Calculated properties

Task: estimate the scalar-relativistic r2SCAN result for an isolated Cd⁰–Hf⁰ atom pair (lowest electronic state found, relative to the separated-atom limit) (remark: not checked against measurements).
Answer: interaction energy (0.4 Å apart) 7750.4 eV, interaction energy (0.45 Å apart) 5349.4 eV, interaction energy (0.5 Å apart) 3771.0 eV, interaction energy (0.6 Å apart) 2026.2 eV, interaction energy (0.7 Å apart) 1157.1 eV and interaction energy (0.8 Å apart) 675.9 eV

Q: What does scalar-relativistic CCSD(T) give for an isolated He⁰–Cl⁰ atom pair (lowest electronic state found, relative to the separated-atom limit) (remark: not checked against measurements)?
A: The interaction energy (1.2 Å apart) is 6.223 eV, the interaction energy (1.3 Å apart) is 4.461 eV, the interaction energy (1.4 Å apart) is 3.189 eV, the interaction energy (1.5 Å apart) is 2.269 eV, the interaction energy (1.6 Å apart) is 1.604 eV and the interaction energy (1.8 Å apart) is 0.783 eV.

Q: What does scalar-relativistic Hartree-Fock give for an isolated pair of neutral V and Os atoms (lowest electronic state found, relative to the separate atoms) (remark: not checked against measurements; lacks spin-orbit coupling, which matters here)?
A: The interaction energy (1.6 Å apart) is 8.065 eV and the interaction energy (1.8 Å apart) is 3.831 eV.

Task: estimate the scalar-relativistic Hartree-Fock result for an isolated V⁰–Rh⁰ atom pair (lowest electronic state found, relative to the separated-atom limit) (remark: not checked against measurements).
Answer: interaction energy (0.6 Å apart) 976.6 eV, interaction energy (0.7 Å apart) 538.1 eV, interaction energy (0.8 Å apart) 304.0 eV, interaction energy (0.9 Å apart) 178.8 eV, interaction energy (1 Å apart) 108.7 eV and interaction energy (1.1 Å apart) 66.60 eV

Task: estimate the scalar-relativistic ωB97M-V result for an isolated O⁰–Au⁰ atom pair (lowest electronic state found, relative to the separated-atom limit) (remark: not checked against measurements).
Answer: interaction energy (1.8 Å apart) -1.987 eV

Task: estimate the scalar-relativistic CCSD(T) result for an isolated pair of neutral Kr and Nb atoms (lowest electronic state found, relative to the separate atoms) (remark: not checked against measurements).
Answer: interaction energy (1.5 Å apart) 27.93 eV, interaction energy (1.6 Å apart) 19.11 eV, interaction energy (1.8 Å apart) 8.927 eV, interaction energy (2 Å apart) 3.868 eV, interaction energy (2.2 Å apart) 1.535 eV and interaction energy (2.4 Å apart) 0.525 eV

Q: What does scalar-relativistic LDA give for an isolated Ba⁰–Tl⁰ atom pair (lowest electronic state found, relative to the separated-atom limit) (remark: not checked against measurements; lacks spin-orbit coupling, which matters here)?
A: The interaction energy (1.2 Å apart) is 157.8 eV, the interaction energy (1.3 Å apart) is 106.0 eV, the interaction energy (1.4 Å apart) is 72.36 eV, the interaction energy (1.5 Å apart) is 49.95 eV, the interaction energy (1.6 Å apart) is 34.70 eV and the interaction energy (1.8 Å apart) is 16.81 eV.

Q: What does scalar-relativistic Hartree-Fock give for an isolated Sb⁰–W⁰ atom pair (lowest electronic state found, relative to the separated-atom limit) (remark: not checked against measurements; lacks spin-orbit coupling, which matters here)?
A: The interaction energy (1.8 Å apart) is 12.39 eV, the interaction energy (2 Å apart) is 4.956 eV, the interaction energy (2.2 Å apart) is 1.555 eV and the interaction energy (2.4 Å apart) is 0.083 eV.

Q: What does scalar-relativistic MP2 give for an isolated Mg⁰–Re⁰ atom pair (lowest electronic state found, relative to the separated-atom limit) (remark: not checked against measurements; lacks spin-orbit coupling, which matters here)?
A: The interaction energy (1.6 Å apart) is 10.60 eV, the interaction energy (1.8 Å apart) is 5.732 eV, the interaction energy (2 Å apart) is 2.940 eV and the interaction energy (2.2 Å apart) is 1.472 eV.

Task: estimate the scalar-relativistic MP2 result for an isolated Ni⁰–Cu⁰ atom pair (lowest electronic state found, relative to the separated-atom limit) (remark: not checked against measurements).
Answer: interaction energy (1.5 Å apart) 5.920 eV, interaction energy (1.6 Å apart) 2.892 eV, interaction energy (1.8 Å apart) -0.463 eV and interaction energy (2 Å apart) -1.731 eV

Task: estimate the scalar-relativistic LDA result for an isolated V⁰–Kr⁰ atom pair (lowest electronic state found, relative to the separated-atom limit) (remark: not checked against measurements).
Answer: interaction energy (2 Å apart) 1.420 eV, interaction energy (2.2 Å apart) 0.303 eV, interaction energy (2.4 Å apart) -0.092 eV, interaction energy (2.6 Å apart) -0.192 eV, interaction energy (2.8 Å apart) -0.191 eV and interaction energy (3 Å apart) -0.164 eV

Q: What does scalar-relativistic CCSD(T) give for an isolated pair of neutral Be and Al atoms (lowest electronic state found, relative to the separate atoms) (remark: not checked against measurements)?
A: The interaction energy (0.25 Å apart) is 858.2 eV, the interaction energy (0.3 Å apart) is 614.7 eV, the interaction energy (0.35 Å apart) is 448.3 eV, the interaction energy (0.4 Å apart) is 329.8 eV, the interaction energy (0.45 Å apart) is 244.8 eV and the interaction energy (0.5 Å apart) is 183.7 eV.

Task: estimate the scalar-relativistic Hartree-Fock result for an isolated He⁰–W⁰ atom pair (lowest electronic state found, relative to the separated-atom limit) (remark: not checked against measurements; lacks spin-orbit coupling, which matters here).
Answer: interaction energy (1.2 Å apart) 9.883 eV, interaction energy (1.3 Å apart) 6.643 eV, interaction energy (1.4 Å apart) 4.456 eV, interaction energy (1.5 Å apart) 3.058 eV, interaction energy (1.6 Å apart) 2.164 eV and interaction energy (1.8 Å apart) 1.201 eV

Q: What does scalar-relativistic CCSD(T) give for an isolated N⁰–Hf⁰ atom pair (lowest electronic state found, relative to the separated-atom limit) (remark: not checked against measurements; lacks spin-orbit coupling, which matters here)?
A: The interaction energy (0.9 Å apart) is 73.45 eV, the interaction energy (1 Å apart) is 40.44 eV, the interaction energy (1.1 Å apart) is 21.29 eV, the interaction energy (1.2 Å apart) is 9.831 eV, the interaction energy (1.3 Å apart) is 2.833 eV and the interaction energy (1.4 Å apart) is -1.398 eV.

Q: What does scalar-relativistic CCSD(T) give for an isolated C⁰–In⁰ atom pair (lowest electronic state found, relative to the separated-atom limit) (remark: not checked against measurements)?
A: The interaction energy (0.15 Å apart) is 9680.2 eV, the interaction energy (0.2 Å apart) is 5681.7 eV, the interaction energy (0.25 Å apart) is 3556.4 eV, the interaction energy (0.3 Å apart) is 2329.6 eV, the interaction energy (0.35 Å apart) is 1597.6 eV and the interaction energy (0.4 Å apart) is 1143.3 eV.

Q: What does scalar-relativistic PBE0 give for an isolated Hg⁰–Pb⁰ atom pair (lowest electronic state found, relative to the separated-atom limit) (remark: not checked against measurements; lacks spin-orbit coupling, which matters here)?
A: The interaction energy (1.2 Å apart) is 176.5 eV, the interaction energy (1.3 Å apart) is 116.3 eV, the interaction energy (1.4 Å apart) is 76.11 eV, the interaction energy (1.5 Å apart) is 49.71 eV, the interaction energy (1.6 Å apart) is 32.45 eV and the interaction energy (1.8 Å apart) is 13.62 eV.

Task: estimate the scalar-relativistic ωB97M-V result for an isolated Zr⁰–Ag⁰ atom pair (lowest electronic state found, relative to the separated-atom limit) (remark: not checked against measurements).
Answer: interaction energy (0.3 Å apart) 11074.5 eV, interaction energy (0.35 Å apart) 7591.2 eV, interaction energy (0.4 Å apart) 5297.7 eV, interaction energy (0.45 Å apart) 3737.3 eV, interaction energy (0.5 Å apart) 2724.3 eV and interaction energy (0.6 Å apart) 1558.3 eV

Q: What does scalar-relativistic ωB97M-V give for an isolated Ge⁰–Sr⁰ atom pair (lowest electronic state found, relative to the separated-atom limit) (remark: not checked against measurements)?
A: The interaction energy (1.3 Å apart) is 45.29 eV, the interaction energy (1.4 Å apart) is 30.67 eV, the interaction energy (1.5 Å apart) is 20.87 eV, the interaction energy (1.6 Å apart) is 14.27 eV, the interaction energy (1.8 Å apart) is 6.731 eV and the interaction energy (2 Å apart) is 3.189 eV.

Task: estimate the scalar-relativistic r2SCAN result for an isolated In⁰–Bi⁰ atom pair (lowest electronic state found, relative to the separated-atom limit) (remark: not checked against measurements; lacks spin-orbit coupling, which matters here).
Answer: interaction energy (1.2 Å apart) 146.4 eV, interaction energy (1.3 Å apart) 94.55 eV, interaction energy (1.4 Å apart) 61.44 eV, interaction energy (1.5 Å apart) 40.06 eV, interaction energy (1.6 Å apart) 26.09 eV and interaction energy (1.8 Å apart) 10.72 eV

Q: What does scalar-relativistic CCSD(T) give for an isolated Si⁰–P⁰ atom pair (lowest electronic state found, relative to the separated-atom limit) (remark: not checked against measurements)?
A: The interaction energy (0.4 Å apart) is 1032.2 eV, the interaction energy (0.45 Å apart) is 780.0 eV, the interaction energy (0.5 Å apart) is 574.0 eV, the interaction energy (0.6 Å apart) is 324.8 eV, the interaction energy (0.7 Å apart) is 196.4 eV and the interaction energy (0.8 Å apart) is 125.7 eV.

Task: estimate the scalar-relativistic LDA result for an isolated Ag⁰–Pb⁰ atom pair (lowest electronic state found, relative to the separated-atom limit) (remark: not checked against measurements).
Answer: interaction energy (0.9 Å apart) 508.8 eV, interaction energy (1 Å apart) 323.0 eV and interaction energy (1.1 Å apart) 209.3 eV

Task: estimate the scalar-relativistic PBE0 result for an isolated pair of neutral Ti and Cu atoms (lowest electronic state found, relative to the separate atoms) (remark: not checked against measurements).
Answer: interaction energy (1.8 Å apart) 0.804 eV and interaction energy (2 Å apart) -0.700 eV

Task: estimate the scalar-relativistic LDA result for an isolated As⁰–Ag⁰ atom pair (lowest electronic state found, relative to the separated-atom limit) (remark: not checked against measurements; the basis may hold a barely bound electron too tightly).
Answer: interaction energy (0.35 Å apart) 6363.5 eV

Q: What does scalar-relativistic LDA give for an isolated pair of neutral Xe and Ir atoms (lowest electronic state found, relative to the separate atoms) (remark: not checked against measurements)?
A: The interaction energy (0.4 Å apart) is 8782.5 eV, the interaction energy (0.45 Å apart) is 6109.8 eV, the interaction energy (0.5 Å apart) is 4404.6 eV, the interaction energy (0.6 Å apart) is 2453.0 eV, the interaction energy (0.7 Å apart) is 1414.1 eV and the interaction energy (0.8 Å apart) is 841.9 eV.

Task: estimate the scalar-relativistic Hartree-Fock result for an isolated Na⁰–Zn⁰ atom pair (lowest electronic state found, relative to the separated-atom limit) (remark: not checked against measurements).
Answer: interaction energy (1 Å apart) 54.95 eV, interaction energy (1.1 Å apart) 35.02 eV, interaction energy (1.2 Å apart) 23.21 eV, interaction energy (1.3 Å apart) 16.04 eV, interaction energy (1.4 Å apart) 11.53 eV and interaction energy (1.5 Å apart) 8.572 eV

Q: What does scalar-relativistic CCSD(T) give for an isolated pair of neutral Cr and Br atoms (lowest electronic state found, relative to the separate atoms) (remark: not checked against measurements)?
A: The interaction energy (1.6 Å apart) is 6.128 eV, the interaction energy (1.8 Å apart) is 0.152 eV and the interaction energy (2 Å apart) is -2.310 eV.

Q: What does scalar-relativistic CCSD(T) give for an isolated pair of neutral Ru and I atoms (lowest electronic state found, relative to the separate atoms) (remark: not checked against measurements)?
A: The interaction energy (0.35 Å apart) is 8850.8 eV, the interaction energy (0.4 Å apart) is 6109.2 eV, the interaction energy (0.45 Å apart) is 4415.7 eV, the interaction energy (0.5 Å apart) is 3288.0 eV, the interaction energy (0.6 Å apart) is 1879.0 eV and the interaction energy (0.7 Å apart) is 1084.0 eV.

Q: What does scalar-relativistic r2SCAN give for an isolated Mo⁰–Te⁰ atom pair (lowest electronic state found, relative to the separated-atom limit) (remark: not checked against measurements)?
A: The interaction energy (1.4 Å apart) is 52.20 eV, the interaction energy (1.5 Å apart) is 34.78 eV, the interaction energy (1.6 Å apart) is 22.03 eV, the interaction energy (1.8 Å apart) is 7.756 eV, the interaction energy (2 Å apart) is 1.172 eV and the interaction energy (2.2 Å apart) is -1.562 eV.

Q: What does scalar-relativistic MP2 give for an isolated Na⁰–K⁰ atom pair (lowest electronic state found, relative to the separated-atom limit) (remark: not checked against measurements)?
A: The interaction energy (0.4 Å apart) is 1007.8 eV, the interaction energy (0.45 Å apart) is 752.4 eV, the interaction energy (0.5 Å apart) is 555.3 eV, the interaction energy (0.6 Å apart) is 314.0 eV, the interaction energy (0.7 Å apart) is 190.6 eV and the interaction energy (0.8 Å apart) is 124.0 eV.

Task: estimate the scalar-relativistic LDA result for an isolated pair of neutral As and Hg atoms (lowest electronic state found, relative to the separate atoms) (remark: not checked against measurements).
Answer: interaction energy (0.35 Å apart) 9060.4 eV, interaction energy (0.4 Å apart) 6237.7 eV, interaction energy (0.45 Å apart) 4405.7 eV, interaction energy (0.5 Å apart) 3142.6 eV, interaction energy (0.6 Å apart) 1656.6 eV and interaction energy (0.7 Å apart) 942.0 eV

Q: What does scalar-relativistic MP2 give for an isolated Al⁰–Sc⁰ atom pair (lowest electronic state found, relative to the separated-atom limit) (remark: not checked against measurements)?
A: The interaction energy (0.15 Å apart) is 9679.4 eV, the interaction energy (0.2 Å apart) is 5546.2 eV, the interaction energy (0.25 Å apart) is 3490.8 eV, the interaction energy (0.3 Å apart) is 2380.6 eV, the interaction energy (0.35 Å apart) is 1697.5 eV and the interaction energy (0.4 Å apart) is 1194.5 eV.

Q: What does scalar-relativistic Hartree-Fock give for an isolated pair of neutral K and Fe atoms (lowest electronic state found, relative to the separate atoms) (remark: not checked against measurements)?
A: The interaction energy (1.1 Å apart) is 51.66 eV, the interaction energy (1.2 Å apart) is 36.71 eV, the interaction energy (1.3 Å apart) is 26.22 eV, the interaction energy (1.4 Å apart) is 18.94 eV, the interaction energy (1.5 Å apart) is 13.92 eV and the interaction energy (1.6 Å apart) is 10.47 eV.